Simulation summary

At the r²SCAN level, NaBi2NbO6 (P21/c) shows an electrons per atom (filled shells, O 2p) of 5.0 and a band centre from the valence band top (filled shells, O 2p) of -2.60 eV.

At the r2SCAN+rVV10 level, 2H-NbSe2 shows an electrons per atom (filled shells, Nb 4d) of 4.0, an electrons per atom (filled shells, Se 4p) of 4.3 and a band centre from the Fermi level (filled shells, Se 4p) of -2.98 eV.

According to r²SCAN, BiP2O7 (P21/c) has an electrons per atom (filled shells, Bi 6s) of 1.6, a band centre from the Fermi level (filled shells, Bi 6s) of -8.50 eV, an electrons per atom (filled shells, Bi 6p) of 1.1, a band centre from the Fermi level (filled shells, Bi 6p) of -5.82 eV, an electrons per atom (filled shells, P 3p) of 1.1 and a band centre from the Fermi level (filled shells, P 3p) of -5.90 eV.

According to r²SCAN, Fe2Pd2Pt (Immm) has an electrons per atom (filled shells, Fe 3d) of 6.5, a band centre from the Fermi level (filled shells, Fe 3d) of -3.59 eV, an electrons per atom (filled shells, Pd 4d) of 9.3, a band centre from the Fermi level (filled shells, Pd 4d) of -3.19 eV, an electrons per atom (filled shells, Pt 5d) of 9.1 and a band centre from the Fermi level (filled shells, Pt 5d) of -3.73 eV.

According to r²SCAN, augelite Al2(PO4)(OH)3 has an electrons per atom (filled shells, Al 3p) of 0.7, a band centre from the valence band top (filled shells, Al 3p) of -4.41 eV, an electrons per atom (filled shells, H 1s) of 0.3, a band centre from the valence band top (filled shells, H 1s) of -6.19 eV, an electrons per atom (filled shells, P 3p) of 1.1 and a band centre from the valence band top (filled shells, P 3p) of -5.19 eV.

According to r2SCAN+U, Cu3ZnV4O14 (P1) has an electrons per atom (filled shells, O 2p) of 4.9 and a band centre from the valence band top (filled shells, O 2p) of -2.66 eV.

According to r2SCAN+rVV10, SrAl (P63/mmc) has an electrons per atom (filled shells, Al 3p) of 2.8 and a band centre from the Fermi level (filled shells, Al 3p) of -1.94 eV.

At the r²SCAN level, Cu3MnTe2S2 (Cmm2) shows an electrons per atom (filled shells, Te 5p) of 4.5, a band centre from the Fermi level (filled shells, Te 5p) of -2.78 eV, an electrons per atom (filled shells, S 3p) of 4.8 and a band centre from the Fermi level (filled shells, S 3p) of -3.90 eV.

At the r²SCAN level, Pd8InSi2 (C2/m) shows an electrons per atom (filled shells, Pd 4d) of 9.3, a band centre from the Fermi level (filled shells, Pd 4d) of -3.06 eV, an electrons per atom (filled shells, In 5s) of 1.2, a band centre from the Fermi level (filled shells, In 5s) of -6.18 eV, an electrons per atom (filled shells, In 5p) of 2.0 and a band centre from the Fermi level (filled shells, In 5p) of -3.39 eV.

At the r²SCAN level, Pd2Au6Ga (P-1) shows an electrons per atom (filled shells, Ga 4p) of 2.3 and a band centre from the Fermi level (filled shells, Ga 4p) of -4.40 eV.

According to r²SCAN, La3Pt6Ga2 (Im-3m) has an electrons per atom (filled shells, Ga 4s) of 1.2, a band centre from the Fermi level (filled shells, Ga 4s) of -7.44 eV, an electrons per atom (filled shells, Ga 4p) of 2.2 and a band centre from the Fermi level (filled shells, Ga 4p) of -3.65 eV.

At the r²SCAN level, TiVMnFe (F-43m) shows an electrons per atom (filled shells, Fe 3d) of 6.8 and a band centre from the Fermi level (filled shells, Fe 3d) of -2.58 eV.

At the r²SCAN level, kappa-AlF3 shows an electrons per atom (filled shells, Al 3p) of 0.5, a band centre from the valence band top (filled shells, Al 3p) of -3.69 eV, an electrons per atom (filled shells, F 2p) of 5.7 and a band centre from the valence band top (filled shells, F 2p) of -2.09 eV.

At the r²SCAN level, CaNiCu2 (R3m) shows an electrons per atom (filled shells, Ni 3d) of 9.1, a band centre from the Fermi level (filled shells, Ni 3d) of -1.49 eV, an electrons per atom (filled shells, Cu 3d) of 9.8 and a band centre from the Fermi level (filled shells, Cu 3d) of -3.14 eV.

At the r²SCAN level, PrP5 (P21/m) shows an electrons per atom (filled shells, Pr 5d) of 1.9, a band centre from the valence band top (filled shells, Pr 5d) of -2.91 eV, an electrons per atom (filled shells, P 3p) of 3.5 and a band centre from the valence band top (filled shells, P 3p) of -3.92 eV.

According to r²SCAN, BaMgZn2Al (I-4m2) has an electrons per atom (filled shells, Ba 5p) of 6.0, a band centre from the Fermi level (filled shells, Ba 5p) of -13.52 eV, an electrons per atom (filled shells, Zn 3d) of 10, a band centre from the Fermi level (filled shells, Zn 3d) of -7.27 eV, an electrons per atom (filled shells, Al 3p) of 3.4 and a band centre from the Fermi level (filled shells, Al 3p) of -1.95 eV.